orthorhombic LaO3Sc (space group Pnma) was studied in MACE-MPA-0+D3(BJ) (machine-learned potential), where its heat of formation equals -3.79 eV/atom.

Within DFT-PBE, NbReSe2Te2 (space group P2/m) (remark: doubtful: it includes the strain energy of another functional's geometry) is found to have a heat of formation of -0.30 eV/atom.

ordered PtSe1.25Te0.75 (space group P3m1) was studied in PBE+D3(BJ), where its heat of formation equals -0.36 eV/atom.

Within DFT-r2SCAN, Ba2O6SnZr (space group P4/mmm) (remark: doubtful: it includes the strain energy of another functional's geometry) is found to have a heat of formation of -3.10 eV/atom.

La2Pb (space group P63/mmc) was studied in DFT-PBE, where its heat of formation equals -0.47 eV/atom.

ordered W0.75Mo0.25Ge0.5Si1.5 (space group C2/m) was studied in DFT-r2SCAN, where its heat of formation equals -0.22 eV/atom.

CHf2Si (space group Pmmn) was studied in PET-MAD-S 1.6 (machine-learned potential), where its heat of formation equals -0.75 eV/atom.

Within DFT-PBE, Bi4O12Ti3 (space group C2/m) is found to have a heat of formation of -2.09 eV/atom.

C5Nb2V2W (space group R-3m) was studied in MACE-MPA-0 (machine-learned potential), where its heat of formation equals -0.34 eV/atom.

Within DFT-r2SCAN, MgRuAs2 (space group R3m) (remark: doubtful: it includes the strain energy of another functional's geometry) is found to have a heat of formation of -0.02 eV/atom.

Measurements on H2O4PRb (I-42d) find a formation enthalpy of -1562.9 kJ/mol (298 K). Within DFT-r2SCAN, orthorhombic H2O4PRb is found to have a heat of formation of -1.96 eV/atom.

Within DFT-PBE, Ag3Co3Ga2 (space group Pmmm) is found to have a heat of formation of 0.15 eV/atom.

Within DFT-PBE, GeSiW (space group C2/m) (remark: doubtful: it includes the strain energy of another functional's geometry) is found to have a heat of formation of -0.11 eV/atom.

Within DFT-PBEsol, AuO6ScSn2 (space group Pmm2) is found to have a heat of formation of -1.55 eV/atom.

HfSn4S10 (space group P-3m1) was studied in PBE+D3(BJ), where its heat of formation equals -0.76 eV/atom.

Within DFT-PBE, infinite-layer CaCuO2 is found to have a heat of formation of -1.79 eV/atom.

AlLa2O6Y (space group R-3) was studied in DFT (LDA), where its heat of formation equals -3.76 eV/atom.

ordered In0.5Ga0.5Sb (space group P3m1) was studied in DFT-PBEsol, where its heat of formation equals -0.07 eV/atom.

ordered YSc2.5Ga0.5N4 (space group C222) was studied in SCAN, where its heat of formation equals -1.82 eV/atom.

Within PBE+D3(BJ), ordered SnS0.25Se1.25Te0.5 (space group P3m1) is found to have a heat of formation of -0.30 eV/atom.

TaTiW2 (space group P2/m) was studied in DFT-PBEsol, where its heat of formation equals -0.04 eV/atom.

Within DFT-PBE, YInN2 (space group Imm2) is found to have a heat of formation of -0.67 eV/atom.

Within DFT-PBEsol, Hg4S2SeTe (space group P3m1) (P3m1 order with 10% unlike pairs) (remark: doubtful) is found to have a heat of formation of -0.14 eV/atom.

AsBi2In5P2 (space group Cm) was studied in PBE+D3(BJ) (remark: doubtful: it includes the strain energy of another functional's geometry), where its heat of formation equals -0.03 eV/atom.

Within rev-vdW-DF2, ordered Mo0.5W0.5Se2 (space group P-6m2) is found to have a heat of formation of -0.62 eV/atom.

Within DFT-PBEsol, HfRu2W (space group Pmmm) is found to have a heat of formation of -0.17 eV/atom.

Within rVV10, Ge2MgO5Si (space group P3m1) is found to have a heat of formation of -1.65 eV/atom.

Within DFT-PBE, ZrHfN (space group Pmn21) is found to have a heat of formation of -1.26 eV/atom.

Al3Ga3P5Sb (space group P3m1) was studied in optB88-vdW, where its heat of formation equals -0.45 eV/atom.

Cu2FNiO2 (space group P-3m1) was studied in PBE+U, where its heat of formation equals -0.99 eV/atom.

Li3TaTe4 (space group Pm-3m) was studied in DFT-PBE (remark: doubtful: it includes the strain energy of another functional's geometry), where its heat of formation equals 0.41 eV/atom.

Experimentally, O3SrZr (Pnma) has a formation enthalpy of -1767.3 kJ/mol (298 K). Within DFT-PBEsol, cubic O3SrZr (space group Pm-3m) (remark: doubtful: it includes the strain energy of another functional's geometry) is found to have a heat of formation of -3.33 eV/atom.